Task: estimate the SevenNet-l3i5 (machine-learned potential) result for orthorhombic TaV$_2$C (No. 63).
Answer: formation energy -0.29 eV/atom